Computed values

Crystal; Symmetry; Case; Method; Result
NbS2; -; nanosheet; GFN1-xTB (tight binding); "density of states within about 0.2 eV of the Fermi level 1.476 states/eV per atom; mean in-plane Young's modulus of the sheet 48.35 N/m"
Ga2STe2; -; sheet; DFT (PBE); density of states within about 0.2 eV of the Fermi level 0.383 states/eV per atom
face-centered cubic Ir; -; -; LAK; "density of states within about 0.2 eV of the Fermi level 0.917 states/eV per atom; mean Fermi velocity 7.860 10⁵ m/s"
GeTa; F-43m; -; DFT (PBEsol); "density of states within about 0.2 eV of the Fermi level 0.832 states/eV per atom; mean Fermi velocity 3.794 10⁵ m/s"
Cu2SeTe; -; nanosheet; DFT (PBE); density of states within about 0.2 eV of the Fermi level 0.502 states/eV per atom
HfSi4Ti3; Pmmm; +1.5% biaxial strain in the (001) plane; DFT (r2SCAN); "density of states within about 0.2 eV of the Fermi level 0.531 states/eV per atom; energy relative to the unstrained cell 3.928 meV/atom; mean in-plane stress, positive in tension 2.782 GPa"
CaCdO2; P4/mmm; -; DFT (PBE); density of states within about 0.2 eV of the Fermi level 0.088 states/eV per atom
CoTe2; -; sheet, +2% biaxial strain in its plane; revPBE; density of states within about 0.2 eV of the Fermi level 0.849 states/eV per atom
Co2CrSb2Ti; R3m; +0.5% uniaxial strain along [11-20]; vdW-DF; "density of states within about 0.2 eV of the Fermi level 0.517 states/eV per atom; spin polarisation near the Fermi level 99.80 %; largest spin moment on one atom 2.462 μB"
NbO4Sn; Cmmm; at 3 GPa; DFT (PBEsol); density of states within about 0.2 eV of the Fermi level 0.267 states/eV per atom
PdPtSe2; R3m; -; optB88-vdW; "density of states within about 0.2 eV of the Fermi level 0.608 states/eV per atom; mean Fermi velocity 5.811 10⁵ m/s"
Ag2Ni3Sn2; C2/m; +1.5% uniaxial strain along [010], other dimensions held; rSCAN; "density of states within about 0.2 eV of the Fermi level 0.582 states/eV per atom; energy relative to the unstrained cell 1.505 meV/atom; uniaxial stress, positive in tension 1.881 GPa"
Al2Ni; P-3m1; +1.5% biaxial strain in the (0001) plane, other dimensions held; DFT (PBEsol); "density of states within about 0.2 eV of the Fermi level 0.433 states/eV per atom; energy relative to the unstrained cell 4.982 meV/atom; mean in-plane stress, positive in tension 3.819 GPa"
WNbSe3Te; P3m1; +3% biaxial strain in the (0001) plane; r2SCAN+rVV10; density of states within about 0.2 eV of the Fermi level 0.512 states/eV per atom
AgMo; Cmmm; -1% biaxial strain in the (100) plane; DFT (r2SCAN); "density of states within about 0.2 eV of the Fermi level 0.696 states/eV per atom; mean Fermi velocity 5.693 10⁵ m/s; energy relative to the unstrained cell 0.451 meV/atom; mean in-plane stress, positive in tension -0.286 GPa"
HfTi2ZrSi4; Pmmm; -; DFT (PBE); density of states within about 0.2 eV of the Fermi level 0.547 states/eV per atom